Simulation summary

According to PBEsol, perovskite-phase CaTiO3 with Y occupying 1 of the Ti sites and F occupying 1 of the O sites in 8 formula units (stress-free P1 structure, lowest-energy arrangement identified) (remark: not checked against measurements) has a frequency of the lowest optical mode at Γ in the 40-atom cell without LO-TO splitting of 85 cm^-1 and an ω_max(Γ) (optical modes, 40-atom cell, no LO-TO splitting) of 798 cm^-1. According to r2SCAN+rVV10, NH3 adsorbed on bare monoclinic HfO2(-111) (coverage 0.76 per nm², intact) has a length of the shortest adsorbate-to-surface N-Hf bond of 2.35 Å, a shortest H-bond distance r(H···O), adsorbate N-H donor of 2.21 Å and a largest Δr(N–H) upon adsorption of 0.012 Å. At the RPBE//rev-vdW-DF2 level, SiCl3N(C(CH3)(NCH3))(CH3) adsorbed on Ni-terminated δ-Ni2Si(100) (axes b < a < c) (remark: the same calculation in rev-vdW-DF2 missed its lab check; a lower, chelated state may have been missed; some starts fell apart, so it may be short-lived) shows an adsorption energy (negative values indicate binding) of 0.17 eV and an E_f vs. CH4(g), NH3(g), SiH4(g), HCl(g) and H2(g) of 3.11 eV. At the rev-vdW-DF2 level, AlI2 on Mo(111) shows a d(Al_ads–Mo_surf), shortest of 2.65 Å, a d(I_ads–Mo_surf), shortest of 2.76 Å and a length of the longest Al-I bond within the adsorbed species of 2.88 Å. At the optB88-vdW//rev-vdW-DF2 level, the reaction Al(C2H5)2Cl* → Al(C2H5)Cl* + C2H5* on Al/Rh-terminated RhAl(110) (remark: this method puts whole depositions too far uphill) shows an energy change of the surface reaction, each species adsorbed on its own of -0.13 eV. According to transition-state theory on RPBE//r2SCAN+rVV10, the reaction Cl* + H* → HCl(g) (recombinative desorption) at neighbouring atoms of two dimers in one row (Si-Cl and Si-H) on otherwise clean Si(001) 2×1 surface with one Ga atom in the nearest equivalent outermost-layer site not bonded to the site (2.36 nm² surface cell) (remark: r2SCAN+rVV10 missed its lab check on barriers; the products lie above the transition state; the saddle may be that of another motion) has a log k (base 10, s⁻¹), 400 °C of -0.9, a log k (base 10, s⁻¹), 600 °C of 2.8, a log k (base 10, s⁻¹), 800 °C of 5.0 and a log k (base 10, s⁻¹), 1000 °C of 6.6. According to r2SCAN + T-matrix and Boltzmann transport, the point defect Sb(Si) in 4H-SiC (4H phase, defect on the Si h site, charge state +1, without free-carrier scattering, orientationally averaged) (remark: this method missed its lab check on dopants that give free carriers; the defect's scattering is probably a little low) has a defect density required to reduce the lattice thermal conductivity by 10% at 300 K of 1.6e+18 cm^-3 and a defect density required to reduce the lattice thermal conductivity by 50% at 300 K of 4.7e+19 cm^-3. At the RPBE level, an Ir adatom on Ta(100) (remark: the same calculation in r2SCAN+rVV10 missed its lab check on barriers) shows a ΔE_hop, easy direction of 2.047 eV and an exchange diffusion barrier with a surface atom of 2.023 eV. At the transition-state theory on r2SCAN+rVV10 level, the reaction WF6 → WF5* + F* on bare (0001) face of ruthenium (1.01 nm² supercell, gas pressure 10 Pa) (remark: this method missed its lab check on sticking probabilities; a higher saddle may lie on the way; the product can fall back, so it assumes a further step that takes 1 s) shows a lg(r_net / s⁻¹) per site, competing pathways excluded, T = 150 °C of 4.0, a lg(r_net / s⁻¹) per site, competing pathways excluded, T = 250 °C of 2.5, a lg(r_net / s⁻¹) per site, competing pathways excluded, T = 350 °C of 0.1 and a lg(r_net / s⁻¹) per site, competing pathways excluded, T = 450 °C of -1.6. At the r2SCAN-D4//ωB97X-D3(BJ) level, gaseous RhCp(C4H6) (name: (butadiene)(cyclopentadienyl)rhodium) (remark: not checked against measurements; the ion is at best metastable) shows an adiabatic electron affinity of -0.18 eV and a vertical detachment energy of the anion of 0.60 eV. According to scalar-relativistic ωB97M-V, an isolated pair of neutral B atoms (lowest electronic state found, relative to the separate atoms) (remark: not checked against measurements) has a V(r = 0.6 Å) of 52.09 eV, a V(r = 0.7 Å) of 34.09 eV, a V(r = 0.8 Å) of 21.97 eV, a V(r = 0.9 Å) of 13.40 eV, a V(r = 1 Å) of 7.711 eV and a V(r = 1.1 Å) of 3.035 eV. According to r2SCAN+rVV10, the Al(110) surface carrying 2.2 adsorbed hydrogen atoms per nm², with no termination before adsorption (0.90 nm² surface cell) (remark: from a provisional projection) has a ⟨ICOHP⟩ of H–Al bonds, added H bound to 1 Al of -5.40 eV and a mean ICOBI per H–Al bond, added H with 1 Al neighbors of 0.85.